compound	space group	system	functional	remark	activation energy for oxygen migration in all three dimensions by the vacancy mechanism, calculated with HSE06 [eV]
La7MgMn4Fe3O24	R3	ion: O, by: vacancy, directions: 3	a search for hops corrected in HSE06 (with a learned potential, which alone relaxed some or all structures)	here with no correction for the supercell's size	0.68
HfO2	Pca21	ion: O, by: vacancy, directions: 3	HSE06 (on a learned potential's structures, which DFT didn't relax again where its forces were small, with any size correction from that potential's own relaxations, and in HSE06's lattice)	here with no correction for the supercell's size	0.93